Simulation summary

HSE06 run on Fe2Pd4SeS3 (Cm) (remark: doubtful: it includes the strain energy of another functional's geometry) finished: ΔE_mix vs. Ibam FePd₂Se₂ and Ibam FePd₂S₂ = 42.55 meV atom⁻¹